The reaction H* + H* → H2(g) (recombinative desorption; both atoms leave one Ge atom) with both atoms from the first of two neighbouring top atoms that aren't dimerised (GeH-H and GeH-H) on H-terminated Si(001)-(2×1) (surface supercell of 2.36 nm²) was studied in transition-state theory on ωB97M-V//r2SCAN+rVV10 (remark: r2SCAN+rVV10 missed its lab check on barriers), where its common logarithm of the reaction rate constant over the barrier (s⁻¹) at T = 400 °C equals 0.7, its common logarithm of the reaction rate constant over the barrier (s⁻¹) at T = 600 °C equals 3.7, its common logarithm of the reaction rate constant over the barrier (s⁻¹) at T = 800 °C equals 5.6 and its common logarithm of the reaction rate constant over the barrier (s⁻¹) at T = 1000 °C equals 6.9.
Within transition-state theory on ωB97M-V//r2SCAN+rVV10, the reaction SiCl2(g) + H* → SiHCl2* (insertion in a surface bond) at a surface Si atom on hydrogen-terminated Si(001)-2×1 surface with one germanium atom just beneath the reaction site (surface supercell of 2.36 nm²) (remark: not checked against measurements) is found to have a log₁₀ of the first-order rate constant for reaction from the adsorbed state, in s⁻¹, at 800 °C of 8.4 and a log₁₀ of the first-order rate constant for reaction from the adsorbed state, in s⁻¹, at 1000 °C of 9.0.
Within transition-state theory on r2SCAN+rVV10, the etch step (*O)3SiF + HF(g) + H2O(g) → (*O)2SiF2 + *OH + H2O(g) (HF breaking the Si-O back bond, with H2O as the proton's relay) on F/α-cristobalite SiO2(101) at a coverage of 4.9 nm⁻² (in-plane cell area of 1.63 nm²) (remark: this method missed its lab check on barriers; a lower path may exist) is found to have a base-10 logarithm of the first-order rate constant in s⁻¹ for reaction of the adsorbed reactant at 25 °C of -4.4, a base-10 logarithm of the first-order rate constant in s⁻¹ for reaction of the adsorbed reactant at 250 °C of 2.1 and a base-10 logarithm of the first-order rate constant in s⁻¹ for reaction of the adsorbed reactant at 600 °C of 5.5.